| compound | case | theory | remark | result |
|---|---|---|---|---|
| single Sb atom on freestanding graphene with an alternating N/O-substituted divacancy of 4 rim atoms | - | r²SCAN+rVV10 | this method missed its lab check | −ΔE_ads at the most stable site, relative to the free atom 1.05 eV; relative energy of the permeation transition state (reference: isolated atom) 1.31 eV; E_f at the lowest-energy site (μ_Sb = bulk Sb) 1.74 eV; saddle-point energy for Sb permeation through the sheet, relative to bulk Sb 4.10 eV; energy relative to an adatom on the pristine sheet at its deepest site -0.88 eV; energy difference between the penetration transition state and an adatom on the pristine sheet, positive if the transition state is higher 1.48 eV |
| clean Mo(100) surface after uptake of 7.6 Cl atoms/nm² | reaction HCl(g) → Cl(surface) + 1/2 H2(g), 0.79 nm^2 surface supercell | rev-vdW-DF2//r²SCAN+rVV10 | r2SCAN+rVV10 missed its lab check; r2SCAN+rVV10's magnetism here may be an artefact | cumulative average reaction energy up to this coverage, starting from zero -2.16 eV |